Compound	Space group	Case	Functional	Remark	Result
ScRu3Sn2	P-3m1, trigonal	neutral Sc on the Sn site (site 1 of 3), 36-atom cell, from the pure elements	PET-MAD-S 1.6 (machine-learned potential)	-	defect formation energy 0.02 eV
HfWO4	Cmmm, orthorhombic	-	PBEsol	-	energy of formation -2.57 eV/atom
TiCoGe	-	(10-10) film, about 10 Å thick (on the ordered crystal's own axes), with Ni for the outermost Co	PBEsol	-	mean distance to the nearest neighbour 2.395 Å; height between the outermost atoms 9.235 Å; distance from a replaced site to the nearest atom of the rest of the film 2.337 Å
CoNi5Cu4	P4/mmm	(110) surface, 5.2 Å film	MACE-MPA-0 (machine-learned potential)	-	surface energy 1.93 J/m2
(100)-oriented ZrRh2 surface	Pnma, orthorhombic	11.1 Å film	PBEsol	-	mean distance to the nearest neighbour 2.645 Å; distance between the film's outermost nuclei 9.754 Å; shortest distance between two atoms 2.564 Å
CaPdIn4	Cmcm, orthorhombic	-	r2SCAN	-	lattice constant a 4.501 Å; lattice constant b 16.71 Å; lattice constant c 7.540 Å; density 7.095 g/cm³; mean distance to the nearest neighbour 2.855 Å; shortest distance between two atoms 2.688 Å
(110)-oriented Ta5Mo4 surface	I4/mmm, tetragonal	6.8 Å film	PBEsol	-	work function 4.77 eV
Sr2Pt3GaSi4	C222, orthorhombic	Ge dopant on a Si site (site 1 of 3), 1 in 12	LAK	-	density of states within about 0.4 eV of the Fermi level 0.343 states/eV per atom
ordered Hf0.5Ti0.5CuGe2	P4mm, tetragonal	neutral missing Hf atom, 32-atom cell, from the pure elements	MACE-MPA-0 (machine-learned potential)	-	defect formation energy 3.05 eV
Ba2TiRuO6	P4/mmm, tetragonal	neutral Ti on the Ru site, 40-atom cell, from the pure elements	PBEsol	-	defect formation energy -6.71 eV
Ca2HfZrSb4	P2/m	neutral Hf-on-Ca antisite (site 1 of 2), 32-atom cell, from the pure elements	BLYP	doubtful: it includes the strain energy of another functional's geometry	defect formation energy 1.63 eV
TaAs2	-	(101) film, about 10 Å thick	HSE06	-	theoretical band gap 0.00 eV